First-principles data

r²SCAN gives ordered SrAg2Ga0.5Al1.5 (P-4m2, tetragonal) (remark: metallic, and in good metals electrons carry most of the heat) a K/μ of 2.79, a longitudinal wave velocity of 4.00 km s⁻¹, a shear sound velocity of 1.97 km s⁻¹, an average sound velocity of 2.21 km s⁻¹, a T_Debye of 235 K and a κ_min of 0.56 W/(m·K).